{"formula": "ordered Hf0.5Zr0.5TiIr", "sg": "Imm2", "case": "superlattice period 1 + 1", "xc": "PBEsol", "density of states within about 0.4 eV of the Fermi energy [states/eV per atom]": 0.771}
{"formula": "Al2Pt2LaAg", "sg": "P-3m1", "xc": "PBEsol", "density of states within about 0.4 eV of the Fermi energy [states/eV per atom]": 0.474}
{"formula": "SnCu2MgTe4", "sg": "P-42m", "xc": "PBEsol", "density of states within about 0.4 eV of the Fermi energy [states/eV per atom]": 0.227}
{"formula": "Pd5Pt5Ru2", "sg": "Pmma", "case": "2 + 2 superlattice", "xc": "PBEsol", "density of states within about 0.4 eV of the Fermi energy [states/eV per atom]": 1.479}
{"formula": "TaSeS", "sg": "R-3m", "case": "superlattice period 4 + 4", "xc": "LDA", "density of states within about 0.4 eV of the Fermi energy [states/eV per atom]": 0.494}
{"formula": "NbHfSeSTe2", "sg": "P3m1", "case": "superlattice period 2 + 2", "xc": "rVV10", "density of states within about 0.4 eV of the Fermi energy [states/eV per atom]": 0.500, "modulus of rigidity (Hill average) [GPa]": 21.82, "Hill Young's modulus EH [GPa]": 54.16, "C11 [GPa]": 95.42, "C12 [GPa]": 21.26, "C13 [GPa]": 13.70}
{"formula": "Ag2Zn2InGa", "sg": "Pm", "xc": "r2SCAN+SOC", "density of states within about 0.4 eV of the Fermi energy [states/eV per atom]": 0.286}
{"formula": "MoNbS4", "sg": "R-3m", "case": "superlattice period 1 + 1", "xc": "r2SCAN-L", "density of states within about 0.4 eV of the Fermi energy [states/eV per atom]": 0.500}